First-principles data

Mg2NiO3 in P-3m1
functional: r2SCAN+U
formation energy per atom: -2.44 eV/atom